Simulation summary

With r2SCAN, we obtain for NbVCrCo (I4/mmm, tetragonal) (remark: doubtful: the reference from which the result counts may be unsound) an energy of mixing from V2CrCo and Nb2CrCo in the P4/mmm structure of -17.87 meV/atom.